At the rVV10 level, TaPt2SSe5 (space group P3m1) (+1.6% biaxial strain in the (0001) plane, other dimensions held) shows a DOS near EF (about ±0.2 eV) of 0.315 states/eV per atom, a strain energy of 6.337 meV per atom and an avg. in-plane stress (+ = tension) of 2.710 GPa.
According to DFT-HSE06, monoclinic CMoNNb (space group P2_1/m) has a DOS near EF (about ±0.2 eV) of 0.304 states/eV per atom.
According to MVS, trigonal OY6 (space group P-31m) has a DOS near EF (about ±0.2 eV) of 1.331 states/eV per atom.
According to vdW-DF3-opt1, monoclinic La2PdSn3 (space group Cm) has a DOS near EF (about ±0.2 eV) of 0.622 states/eV per atom.
According to DFT (LDA), tetragonal Mo2NiRu (space group P4/mmm) has a DOS near EF (about ±0.2 eV) of 0.612 states/eV per atom and a ⟨vF⟩ of 5.081 10⁵ m/s.
According to r²SCAN+SOC, HfIr7 (space group Fm-3m) has a DOS near EF (about ±0.2 eV) of 0.709 states/eV per atom.
At the DFT-PBEsol level, hexagonal PtSnY (space group P6_3mc) shows a DOS near EF (about ±0.2 eV) of 0.600 states/eV per atom.
At the HSE12 level, tetragonal AuIn2Pd (space group P4/mmm) (at 10 GPa) shows a DOS near EF (about ±0.2 eV) of 0.196 states/eV per atom and a ⟨vF⟩ of 13.05 10⁵ m/s.
According to r²SCAN+SOC, MgLaCd2 (space group R-3m) (on the lattice of MgLaAg2) has a DOS near EF (about ±0.2 eV) of 0.511 states/eV per atom and a ⟨vF⟩ of 5.618 10⁵ m/s.
According to DFT-PBEsol, Co2AlSi2 (space group P-3m1) (-0.75% biaxial strain in the (10-10) plane) has a DOS near EF (about ±0.2 eV) of 0.292 states/eV per atom, a strain energy of 1.839 meV per atom and an avg. in-plane stress (+ = tension) of -3.304 GPa.
At the HSE12 level, tetragonal La2NiO2 (space group I4/mmm) shows a DOS near EF (about ±0.2 eV) of 0.210 states/eV per atom, a spin polarization near EF of 7.54 % and a maximum atom-resolved spin moment of 1.043 Bohr magnetons.
At the r²SCAN+D3(BJ) level, orthorhombic InLa2Si2 (space group Immm) shows a DOS near EF (about ±0.2 eV) of 0.568 states/eV per atom.